First-principles data

According to transition-state theory on r2SCAN+rVV10 (no better than guessing on published processes), the initial uptake of MoO2Cl2 after the inhibitor dichlorodimethylsilane (100 Pa; a full layer wherever it stays) on W(110) (bare) against a-Si<sub>3</sub>N<sub>4</sub> terminated by NH<sub>2</sub> at 4.3 per nm² and NH at 4.3 per nm² (precursor at 10 Pa) (remark: this method missed its lab check on sticking probabilities; first steps on ideal surfaces, not a film's selectivity; one patch of a glass that a learned potential made; the slab has a lower form; this approach missed its lab check on selectivity; uptake on W(110) may be too high) has a log10 of the uptake rate on W(110) over that on Si3N4 (250 °C) of 10.1, a log10 of the uptake rate on W(110) over that on Si3N4 (400 °C) of 9.1 and a log10 of the uptake rate on W(110) over that on Si3N4 (550 °C) of 8.4.